Calculated properties

| formula | space group | case | method | remark | work function [eV] |
|---|---|---|---|---|---|
| (110)-oriented HfZr₄C₄N surface | I4/mmm, #139 | film thickness 9.3 Å | DFT-HSE06 | - | 3.5 |
| Nb2WMo2S10 | Cm | sheet, 2 layers | HSE06+D3(BJ) | - | 6.2 |
| (001)-oriented Zr₂Sn surface | Pnma, #62 | film thickness 18.2 Å | DFT-r2SCAN | - | 3.2 |
| CaFeSn3 | I4mm | (100) surface, 4.7 Å film | DFT-r2SCAN | doubtful | 4.1 |
| (100)-oriented Au₃SnSb₂ surface | I4/mmm, #139 | film thickness 8.0 Å | vdW-DF2 | - | 4.9 |
| (110)-oriented Co₂PtNiAl₂ surface | P4mm, #99 | film thickness 3.9 Å | DFT-PBEsol | - | 4.8 |
| (100)-oriented Mn₃Ga₂Al₂ surface | C2/m, #12 | film thickness 8.1 Å | DFT-HSE06 | - | 4.6 |
| (100)-oriented Ta₂W₃Si₁₀ surface | C2/m, #12 | film thickness 12.5 Å | DFT-r2SCAN | - | 4.6 |
| (101̄0)-oriented Ta₂RuFe₃ surface | P6₃/mmc, #194 | film thickness 4.1 Å | DFT-HSE06 | - | 4.1 |
| InTeS2 | R-3m | (10-10) surface, 4.4 Å film | DFT-PBEsol | - | 5.2 |
| In2GaTe2Se | I4mm | (100) surface, 8.4 Å film | DFT-PBEsol | - | 4.5 |
| (001)-oriented ScCr₂Te₄ surface | C2/m, #12 | film thickness 12.2 Å | DFT-r2SCAN | - | 5.1 |
| (110)-oriented Fe₅Al₄Si surface | P4/mmm, #123 | film thickness 8.0 Å | DFT-r2SCAN | doubtful | 4.5 |
| (100)-oriented HfNi₂B₂ surface | I4/mmm, #139 | film thickness 6.8 Å | DFT-PBEsol | - | 4.6 |
| (112̄0)-oriented Sc₄InSnC₂ surface | P6̄m2, #187 | film thickness 6.6 Å | r²SCAN+SOC | - | 2.8 |
| (100)-oriented TiCo₃ surface | I4/mmm, #139 | film thickness 5.3 Å | DFT-r2SCAN | doubtful | 4.2 |
| Au2Cu2Sn3Bi | P3m1 | (11-20) surface, 10.7 Å film | DFT-HSE06 | - | 4.3 |
| (100)-oriented Nb₆WPd surface | I4/mmm, #139 | film thickness 6.9 Å | DFT-HSE06 | - | 4.3 |
| (010)-oriented Pd₅Te surface | C2/m, #12 | film thickness 7.9 Å | DFT-HSE06 | - | 4.5 |
| (110)-oriented V₂WFe surface | Fm3̄m, #225 | film thickness 6.2 Å | DFT-r2SCAN | doubtful | 4.6 |
| (111)-oriented CaTl₃ surface | Pm3̄m, #221 | film thickness 11.0 Å | DFT-r2SCAN | - | 3.6 |
| (100)-oriented SrHfPt surface | P4/nmm, #129 | film thickness 7.0 Å | MS0 | - | 3.1 |
| (100)-oriented β-TiCu₄ surface | - | film thickness 6.7 Å | DFT-r2SCAN | - | 4.3 |
| IrIn2 | I4/mcm | (101) surface, 12.8 Å film | DFT (LDA) | - | 4.5 |